First-principles data

[ωB97X-D3(BJ)] gaseous HfCp2(OMe), name: bis(cyclopentadienyl)(methoxo)hafnium: Hirshfeld charge on Hf = 0.43 e, least positive Hirshfeld charge on one cyclopentadienyl ligand = -0.10 e, most positive Hirshfeld charge on one cyclopentadienyl ligand = -0.09 e, total Hirshfeld charge of the OCH₃ ligand = -0.25 e, Hirshfeld spin density on Hf = 0.74, lowest Hirshfeld spin population on one cyclopentadienyl ligand = 0.12
[ωB97X-D3(BJ)] gaseous HfF4(PH3)⁺, doublet, in loosely held pieces, cation of: tetrafluoro(phosphine)hafnium: Hirshfeld charge on Hf = 1.13 e, minimum Hirshfeld charge on a single F atom = -0.24 e, maximum F partial atomic charge (Hirshfeld) = -0.21 e, Hirshfeld spin density on Hf = 0.01, lowest Hirshfeld spin population on a single F atom = 0.00, most positive spin population of an individual fluorine atom from Hirshfeld analysis = 0.08
[ωB97X-D3(BJ)] gaseous HfF4(NCMe)⁺, doublet, rearranged, cation of: (acetonitrile)tetrafluorohafnium: Hirshfeld charge on Hf = 1.19 e, minimum Hirshfeld charge on a single F atom = -0.22 e, maximum F partial atomic charge (Hirshfeld) = 0.04 e, Hirshfeld spin density on Hf = 0.05, lowest Hirshfeld spin population on a single F atom = 0.00, most positive spin population of an individual fluorine atom from Hirshfeld analysis = 0.04
[ωB97X-D3(BJ)] gaseous HfCl3Br, name: bromotrichlorohafnium: Hirshfeld charge on Hf = 0.62 e, Hirshfeld charge on each Cl atom = -0.16 e, Hirshfeld charge on Br = -0.14 e
[ωB97X-D3(BJ)] gaseous HfEt(NMe2)⁺, doublet, rearranged, cation of: (dimethylamido)(ethyl)hafnium: Hirshfeld charge on Hf = 0.83 e, Hirshfeld spin density on Hf = 0.89
[ωB97X-D3(BJ)] gaseous HfClBr⁻, doublet, anion of: bromochlorohafnium: Hirshfeld charge on Hf = -0.25 e, Hirshfeld charge on Cl = -0.37 e, Hirshfeld charge on Br = -0.38 e, Hirshfeld spin density on Hf = 0.98, Hirshfeld spin density on Cl = 0.01, Hirshfeld spin density on Br = 0.01
[ωB97X-D3(BJ)] gaseous HfH(NMe2)2⁺, singlet, cation of: bis(dimethylamido)hydridohafnium: Hirshfeld charge on Hf = 1.01 e, Hirshfeld charge on the terminal H atom bonded to the central Hf = -0.16 e, charge per NMe2 ligand (Hirshfeld) = 0.07 e
[ωB97X-D3(BJ)] gaseous Hf(OMe)4(NHMe2), name: (dimethylamine)tetramethoxohafnium: Hirshfeld charge on Hf = 0.78 e, algebraically smallest sum of Hirshfeld atomic charges over one CH₃O ligand = -0.26 e, highest net Hirshfeld charge of any OCH3 ligand = -0.23 e, Hirshfeld charge on the dimethylamine ligand = 0.23 e
[ωB97X-D3(BJ)] gaseous HfCl2(NH2)2, name: diamidodichlorohafnium: Hirshfeld charge on Hf = 0.72 e, Hirshfeld charge on each Cl atom = -0.23 e, partial charge carried by each NH₂ moiety in the Hirshfeld scheme = -0.14 e
[ωB97X-D3(BJ)] gaseous HfF(NH2)⁺, doublet, cation of: amidofluorohafnium: Hirshfeld charge on Hf = 1.17 e, Hirshfeld charge on F = -0.19 e, q_Hirshfeld(NH2 ligand) = 0.02 e, Hirshfeld spin density on Hf = 0.98, Hirshfeld spin density on F = 0.01, Hirshfeld spin density on the amido ligand = 0.01
[ωB97X-D3(BJ)] gaseous HfCl3(OMe)⁺, doublet, cation of: trichloro(methoxo)hafnium: Hirshfeld charge on Hf = 0.82 e, Hirshfeld charge on each Cl atom = -0.08 e, total Hirshfeld charge of the OCH₃ ligand = 0.42 e, Hirshfeld spin density on Hf = 0.01, Hirshfeld spin population per Cl atom = 0.02, Hirshfeld spin population on the methoxy ligand = 0.95
[ωB97X-D3(BJ)] gaseous HfMeCl2⁻, singlet, anion of: dichloro(methyl)hafnium: Hirshfeld charge on Hf = 0.04 e, Hirshfeld charge of the methyl ligand = -0.34 e, Hirshfeld charge on each Cl atom = -0.34 e
[ωB97X-D3(BJ)] gaseous Hf(SiH3)Cl3, name: trichloro(silyl)hafnium: Hirshfeld charge on Hf = 0.60 e, Hirshfeld partial charge on the silyl ligand = -0.12 e, Hirshfeld charge on each Cl atom = -0.16 e
[ωB97X-D3(BJ)] gaseous HfCp2⁺, doublet, cation of: bis(cyclopentadienyl)hafnium: Hirshfeld charge on Hf = 0.69 e, least positive Hirshfeld charge on one cyclopentadienyl ligand = 0.15 e, most positive Hirshfeld charge on one cyclopentadienyl ligand = 0.16 e, Hirshfeld spin density on Hf = 0.74, Hirshfeld spin population on each cyclopentadienyl ligand = 0.13
[ωB97X-D3(BJ)] gaseous Hf(OMe)4(CO)⁺, doublet, cation of: carbonyltetramethoxohafnium: Hirshfeld charge on Hf = 0.83 e, algebraically smallest sum of Hirshfeld atomic charges over one CH₃O ligand = -0.15 e, highest net Hirshfeld charge of any OCH3 ligand = 0.33 e, charge on the carbonyl ligand from Hirshfeld population analysis = 0.25 e, Hirshfeld spin density on Hf = 0.01, lowest single-ligand methoxide spin population (Hirshfeld analysis) = 0.00
[ωB97X-D3(BJ)] gaseous HfCp2(NH2)2, name: diamidobis(cyclopentadienyl)hafnium: Hirshfeld charge on Hf = 0.55 e, Hirshfeld (stockholder) charge per cyclopentadienyl fragment = -0.04 e, partial charge carried by each NH₂ moiety in the Hirshfeld scheme = -0.24 e
[ωB97X-D3(BJ)] gaseous HfCpBr2⁻, singlet, anion of: dibromo(cyclopentadienyl)hafnium (remark: a ground state's spin is unsure): Hirshfeld charge on Hf = 0.17 e, Hirshfeld charge on the Cp ligand = -0.49 e, Hirshfeld charge on each Br atom = -0.34 e
[ωB97X-D3(BJ)] gaseous Hf(NEtMe)2⁺, doublet, rearranged, cation of: bis(ethylmethylamido)hafnium: Hirshfeld charge on Hf = 0.67 e, Hirshfeld spin density on Hf = 0.89
[ωB97X-D3(BJ)] gaseous HfCl(OMe)3⁺, doublet, cation of: chlorotrimethoxohafnium: Hirshfeld charge on Hf = 0.93 e, Hirshfeld charge on Cl = -0.16 e, algebraically smallest sum of Hirshfeld atomic charges over one CH₃O ligand = -0.07 e, highest net Hirshfeld charge of any OCH3 ligand = 0.38 e, Hirshfeld spin density on Hf = 0.01, Hirshfeld spin density on Cl = 0.00
[ωB97X-D3(BJ)] gaseous HfCpBr, name: bromo(cyclopentadienyl)hafnium (remark: a ground state's spin is unsure): Hirshfeld charge on Hf = 0.36 e, Hirshfeld charge on the Cp ligand = -0.11 e, Hirshfeld charge on Br = -0.25 e
[ωB97X-D3(BJ)] gaseous HfCl2Br2⁻, doublet, anion of: dibromodichlorohafnium: Hirshfeld charge on Hf = 0.31 e, Hirshfeld charge on each Cl atom = -0.33 e, Hirshfeld charge on each Br atom = -0.33 e, Hirshfeld spin density on Hf = 0.84, Hirshfeld spin population per Cl atom = 0.04, Hirshfeld spin population per Br atom = 0.04
[ωB97X-D3(BJ)] gaseous Hf(NMe2)3(NEtMe), name: tris(dimethylamido)(ethylmethylamido)hafnium: Hirshfeld charge on Hf = 0.70 e, charge per NMe2 ligand (Hirshfeld) = -0.18 e, sum of Hirshfeld atomic charges over the ethylmethylamido ligand = -0.14 e
[ωB97X-D3(BJ)] gaseous HfMe(OMe)⁺, doublet, cation of: methoxo(methyl)hafnium: Hirshfeld charge on Hf = 1.07 e, Hirshfeld charge of the methyl ligand = -0.06 e, total Hirshfeld charge of the OCH₃ ligand = -0.01 e, Hirshfeld spin density on Hf = 0.96, Hirshfeld spin population on the methyl ligand = 0.03, Hirshfeld spin population on the methoxy ligand = 0.01
[ωB97X-D3(BJ)] gaseous HfH3⁺, singlet, cation of: hafnium trihydride: Hirshfeld charge on Hf = 1.30 e, Hirshfeld charge on each H atom = -0.10 e